Computed values

Q: What does rSCAN give for CsCl-type TiOs?
A: The D(E) averaged from about 0.2 eV below to about 0.2 eV above EF is 0.165 states/eV per atom and the average band velocity magnitude at EF is 7.690 10⁵ m/s.

Task: estimate the DFT (LDA) result for Ti4CdSnC2 [P-6m2].
Answer: D(E) averaged from about 0.2 eV below to about 0.2 eV above EF 0.424 states/eV per atom

Q: What does PW91 give for hexagonal tungsten mononitride [P-6m2]?
A: The D(E) averaged from about 0.2 eV below to about 0.2 eV above EF is 0.533 states/eV per atom, the average band velocity magnitude at EF is 6.872 10⁵ m/s and the ΔE relative to the WZ phase is 9.00 meV atom⁻¹.

Task: estimate the DFT (PBEsol) result for TiTaN [Cmmm].
Answer: D(E) averaged from about 0.2 eV below to about 0.2 eV above EF 0.551 states/eV per atom

Q: What does DFT (LDA) give for ThPt2Si2 [I4/mmm] (-2.4% equibiaxial strain in (100))?
A: The D(E) averaged from about 0.2 eV below to about 0.2 eV above EF is 0.462 states/eV per atom.

Task: estimate the DFT (PBEsol) result for iron palladium [R-3m] (at p = 1.5 GPa).
Answer: D(E) averaged from about 0.2 eV below to about 0.2 eV above EF 0.853 states/eV per atom, average band velocity magnitude at EF 3.866 10⁵ m/s, degree of spin polarisation around EF -67.23 %, largest atomic spin magnetic moment 2.881 μB and enthalpy relative to the CsCl-type phase -70.80 meV atom⁻¹
In experiments on FePd (CuAuI type, P4/mmm) at ambient pressure, the ordered moment is 2.85 μB (for Fe).

Task: estimate the DFT (PBEsol) result for Y2Pd2Pb [P4/mbm] (+0.5% axial strain in the [001] direction) (remark: doubtful).
Answer: D(E) averaged from about 0.2 eV below to about 0.2 eV above EF 0.561 states/eV per atom and elastic strain energy 0.126 meV atom⁻¹

Q: What does optB88-vdW give for tantalum trialuminide [Cmmm]?
A: The D(E) averaged from about 0.2 eV below to about 0.2 eV above EF is 0.501 states/eV per atom and the average band velocity magnitude at EF is 5.458 10⁵ m/s.